1. MoZrS4, two-dimensional (2D) nanosheet, lattice fixed to that of HfZrS4: GGA-PBEsol density of states within about 0.2 eV of the Fermi level 0.591 states/eV per atom, spin polarisation near the Fermi level 50.70 %, largest spin moment on one atom 1.357 μB
2. ZrTiWSi6 (P2), +1.5% biaxial strain parallel to (001), zero out-of-plane strain: GGA-PBEsol density of states within about 0.2 eV of the Fermi level 0.266 states/eV per atom, energy relative to the unstrained cell 8.858 meV/atom, mean in-plane stress, positive in tension 6.407 GPa
3. ZrTiPt2Si4 (Pm), -1.5% (010) biaxial strain: MS2 density of states within about 0.2 eV of the Fermi level 0.352 states/eV per atom
4. L21 LaAu2In: LDA density of states within about 0.2 eV of the Fermi level 0.496 states/eV per atom, mean Fermi velocity 7.422 10⁵ m/s